Calculated properties

Calculations on a Ti_{Sc} center (11-fold site) in trigonal RuSc6P2 [P31m] (1 of 18 replaced) with HSE06 yield a density of states within about 0.4 eV of the Fermi level of 0.550 states/eV per atom. With r²SCAN, we obtain for Pb substituting for Sn (site 2 of 3) in LuMn6Sn6 [P6/mmm] (1 in 18) a lattice constant a of 5.660 Å, a lattice constant c of 9.173 Å, a mean distance from the doped site to its 6 nearest neighbours of 2.886 Å and a change in volume per atom of 0.841 %. Calculations on a neutral Va_{La} center in orthorhombic La2BaO4 [Cmcm] (supercell of 28 atoms) with r²SCAN yield a computed widest gap near the Fermi level of 3.286 eV and a computed gap between filled and empty levels of 0.135 eV. Calculations on a 2D slab of trigonal HgB2C8N8 [P-3m1] (layer count 2) with r²SCAN+D3(BJ)+SOC yield a computed band gap of 4.95 eV. With PBEsol+DMFT, we obtain for a neutral Va_{P} center (site 1 of 3) in tetragonal NiIr3La2P4 [P-4m2] (supercell of 40 atoms) a largest lasting moment of a d shell in the paramagnet of 0.109 μB and a largest instantaneous moment of a d shell of 1.006 μB. Calculations on cubic AlCo3(110) [Fm-3m] (film thickness 5.9 Å) with EAM (force field) yield a surface energy of 2.60 J/m². Calculations on hexagonal barium iridium trioxide(11-20) [P6_3mc] (film thickness 11.4 Å) with r²SCAN yield a density of states within about 0.2 eV of the Fermi level of 0.424 states/eV per atom. Calculations on hexagonal V2Nb3N5 [P-6m2] with r²SCAN yield a density of states within about 0.4 eV of the Fermi level of 0.174 states/eV per atom. With rev-vdW-DF2, we obtain for D022 niobium trialuminide(100) (film thickness 9.6 Å) a density of states within about 0.2 eV of the Fermi level of 0.468 states/eV per atom. Calculations on rhombohedral Al2In3P4Sb(11-20) [R3m] (film thickness 8.3 Å) with PET-OMAD-S (machine-learned potential) yield a surface energy of 0.67 J/m². With rev-vdW-DF2, we obtain for trigonal Cu2IrMg3(10-10) [P-3m1] (film thickness 3.8 Å) a computed band gap of 0.00 eV. With PBEsol, we obtain for Nb12Ga6B5C [P-31m] a volume of 14.7 Å³ per atom. With PBEsol, we obtain for tetragonal Ir5Mo4Mg(110) [P4/mmm] (film thickness 5.9 Å) a surface energy of 3.23 J/m². With PET-MAD-S 1.6 (machine-learned potential), we obtain for a neutral Zn interstitial in SrZn4Ge3 [P4/mmm] (32-atom cell, from the pure elements) a formation energy of 1.36 eV. Calculations on a neutral Va_{Hf} center (site 2 of 4) in trigonal Hf4SSe6Te [P3m1] (36-atom supercell, referenced to the pure elements) with MS-PBEl (remark: doubtful: it includes the strain energy of another functional's geometry) yield a formation energy of 7.43 eV. Calculations on the (10-10) surface of Ca2PbBr6 [P-31m] (12.6 Å film) with r²SCAN+SOC (remark: doubtful: it includes the strain energy of another functional's geometry) yield a surface energy of 0.35 J/m². Calculations on tetragonal CrMo4(110) [I4/m] (film thickness 9.7 Å) with r²SCAN yield a surface energy of 3.33 J/m². With PBEsol, we obtain for Y3Rh2Sn [P4/mmm] (remark: without LO-TO splitting) a highest zone-center phonon of 195 cm⁻¹. Calculations on tetragonal Fe3Mn [P4/mmm] with MACE-MPA-0 (machine-learned potential) yield a formation energy of 0.06 eV per atom. With r²SCAN, we obtain for monoclinic Ga2IrSr2 [C2/m] a lattice constant a of 11.72 Å, a lattice constant b of 4.388 Å and a lattice constant c of 11.23 Å. With r²SCAN+D3(BJ), we obtain for the (110) surface of Na3BrI2 [I4/mmm] (15.7 Å film) an electron affinity of 1.78 eV. Calculations on a 2D slab of monoclinic TlLiCl4 [C2/m] (layer count 2) with TASK yield an ionization energy of 8.67 eV. Calculations on orthorhombic Al8P6AsSb [Amm2] with LDA yield a computed widest gap near the Fermi level of 0.842 eV and a computed gap between filled and empty levels of 0.842 eV. When bulk YB2C2 (phase not stated) is measured, the band gap is 0 eV (a metal, no gap). Calculations on the (101) surface of YB2C2 [I4/mcm] (10.6 Å film) with optB86b-vdW yield a computed band gap of 0.00 eV.